Within DD-RSH-CAM, P<sub>Al</sub> in Al<sub>3</sub>As<sub>4</sub>In [P-43m] (ordered alloy) is found to have a distance between P and its nearest neighbor As in the +2 charge state of 2.37 Å, a P off-site displacement, q = +2 of 0.02 Å, a distance between P and its nearest neighbor As in the -1 charge state of 2.36 Å, a P off-site displacement, q = -1 of 1.21 Å, a distance between P and its nearest neighbor As in the -2 charge state of 2.35 Å and a P off-site displacement, q = -2 of 1.06 Å.